cubic HgSe4Zn3 (P-43m), at the lattice parameters of HgZn3S4
functional: LDA
remark: doubtful
average ε_∞: 8.727
zero-frequency electronic refractive index (directional average): 2.954

orthorhombic GeHf2O8Si (C222)
functional: r2SCAN+D3(BJ)
average ε_∞: 3.781
zero-frequency electronic refractive index (directional average): 1.944